Simulation summary

With optB86b-vdW, we obtain for a sheet of RhNi3Se8 (P-3m1) (2 layers) a DOS within ~0.2 eV of E_F of 0.370 states/eV per atom.
With DFT-PBEsol, we obtain for a (100) slab of TiTa (Cmmm) (4.6-Å-thick slab) a work function of 4.49 eV.
Calculations on a neutral Bi-on-Cr antisite in BiCrF6 (R-3) (32-atom cell, from the pure elements) with DFT (r2SCAN) (remark: doubtful) yield a defect formation enthalpy ΔH_f of 2.57 eV.
With revTPSS, we obtain for 1T-palladium ditelluride a DOS within ~0.4 eV of E_F of 0.485 states/eV per atom.
With DFT (r2SCAN), we obtain for a (101) slab of Rb2PdBr4Cl2 (I4/mmm) (5.9-Å-thick slab) a surface energy γ of 0.09 J/m^2.
With DFT (LDA), we obtain for substitutional Ge on the Ta site in wolframite indium tantalate (P2/c) (1 in every 4 substituted) (remark: doubtful: it includes the strain energy of another functional's geometry) a substitutional energy of 6.70 eV.
With DFT (r2SCAN), we obtain for substitutional S on the C site in TiTaAlC (P-6m2) (1 in every 8 substituted) a cell length a of 3.084 Å, a c-axis length of 13.89 Å, a ⟨d_NN⟩ (dopant site, 6-fold coordination) of 2.294 Å and a change in average atomic volume of 2.101 %.
With DFT (r2SCAN), we obtain for Ni5Ag3 (Cmmm) (remark: doubtful) a volume of 13.0 Å³ per atom.